Calculated properties

Calculations on CsRhSe₂ (R-3m) with HSE06 yield a lattice constant a of 3.894 Å, a lattice constant c of 23.07 Å, a density of 6.477 g/cm³, a mean distance to the nearest neighbour of 2.774 Å and a mean distance from Se to its 3 nearest neighbours of 2.534 Å.

With PBEsol, we obtain for Hf₄FeZn₃ (P4/mmm) a lattice constant a of 3.202 Å and a lattice constant c of 13.06 Å.

Calculations on Mg₃TiRh₄ (P4/mmm) with r2SCAN yield a lattice constant a of 4.339 Å and a lattice constant c of 6.201 Å.

Calculations on Sb substituting for Si in Mg2Si (Fm-3m) (1 in 16) with r2SCAN yield a lattice constant a of 6.361 Å, a mean distance from the doped site to its 8 nearest neighbours of 2.906 Å and a change in volume per atom of 1.088 %.